Calculated properties

DFT (r2SCAN) predicts that cubic intermetallic RuAl (space group Pm-3m, cubic) (in biaxial tension in (111), equal strains in the plane, free along its normal) (remark: run without spin, though a magnetic state lies lower at the highest stress; past the first instability in r2SCAN) has a volume change (at 10% biaxial strain) of 16.0 %, a volume change (at 12% biaxial strain) of 19.6 %, a volume change (at 14% biaxial strain) of 23.3 %, a volume change (at 16% biaxial strain) of 27.0 %, a volume change (at 18% biaxial strain) of 30.8 % and a volume change (at 20% biaxial strain) of 34.7 %.